r²SCAN predicts that KTlF3 [P-1] has an electrons per atom (filled shells, F 2p) of 5.7 and a band centre from the valence band top (filled shells, F 2p) of -2.65 eV.